r²SCAN predicts that Sr2Ni5Cu5 (Pmmm) has an elastic constant (C11) of 221 GPa, an elastic constant (C12) of 83.1 GPa, an elastic constant (C13) of 70.5 GPa, an elastic constant (C22) of 171 GPa, an elastic constant (C23) of 77.6 GPa and an elastic constant (C33) of 165 GPa.

r2SCAN+rVV10 gives Ba2SnTe3 (P-3m1) an elastic constant (C11) of 59.7 GPa, an elastic constant (C12) of 17.4 GPa, an elastic constant (C13) of 29.1 GPa, an elastic constant (C33) of 53.9 GPa, an elastic constant (C44) of 31.8 GPa and an elastic constant (C14) of 14.5 GPa.

r2SCAN+rVV10 gives Ba2RhAs (P2_1/m) an elastic constant (C44) of 3.2 GPa, an elastic constant (C55) of 14.4 GPa, an elastic constant (C66) of 5.6 GPa, an elastic constant (C15) of 0.5 GPa, an elastic constant (C25) of -1.8 GPa and an elastic constant (C35) of 0.6 GPa.

r²SCAN predicts that Gd2Au (Pnma) has an elastic constant (C44) of 28.2 GPa, an elastic constant (C55) of 11.7 GPa and an elastic constant (C66) of 29.4 GPa.

r²SCAN gives Sc6Pt5 (Immm) an elastic constant (C11) of 181 GPa, an elastic constant (C12) of 112 GPa, an elastic constant (C13) of 77.3 GPa, an elastic constant (C22) of 187 GPa, an elastic constant (C23) of 110 GPa and an elastic constant (C33) of 172 GPa.

r²SCAN gives HfFePd6 (P4/mmm) an elastic constant (C11) of 256 GPa, an elastic constant (C12) of 155 GPa, an elastic constant (C13) of 156 GPa, an elastic constant (C33) of 253 GPa, an elastic constant (C44) of 108 GPa and an elastic constant (C66) of 105 GPa.

r²SCAN gives Ba2ZnF6 (P21/c) an elastic constant (C46) of 2.8 GPa.

r2SCAN+rVV10 gives Sb3AsTe3 (R-3m) an elastic constant (C11) of 86.1 GPa, an elastic constant (C12) of 24.9 GPa, an elastic constant (C13) of 22.8 GPa, an elastic constant (C33) of 38.1 GPa, an elastic constant (C44) of 24.0 GPa and an elastic constant (C14) of -12.7 GPa.

r²SCAN predicts that K3Nb3O6(BO3)2 (P31m) has an elastic constant (C11) of 294 GPa, an elastic constant (C12) of 111 GPa, an elastic constant (C13) of 66.7 GPa, an elastic constant (C33) of 143 GPa, an elastic constant (C44) of 22.2 GPa and an elastic constant (C15) of -1.2 GPa.

r2SCAN+U predicts that Mn3Cr3V2O16 (P1) has an elastic constant (C44) of 57.0 GPa, an elastic constant (C55) of 58.6 GPa, an elastic constant (C66) of 94.6 GPa, an elastic constant (C14) of 4.0 GPa, an elastic constant (C15) of 1.5 GPa and an elastic constant (C16) of -0.3 GPa.

r2SCAN+U predicts that Sr3CuMnO6 (C2/c) has an elastic constant (C44) of 64.2 GPa, an elastic constant (C55) of 87.4 GPa, an elastic constant (C66) of 51.6 GPa, an elastic constant (C15) of 13.0 GPa, an elastic constant (C25) of -10.5 GPa and an elastic constant (C35) of -3.2 GPa.

r2SCAN+U gives BaTi8O16 (I-4) an elastic constant (C11) of 194 GPa, an elastic constant (C12) of 121 GPa, an elastic constant (C13) of 84.3 GPa, an elastic constant (C33) of 301 GPa, an elastic constant (C44) of 73.6 GPa and an elastic constant (C66) of 15.4 GPa.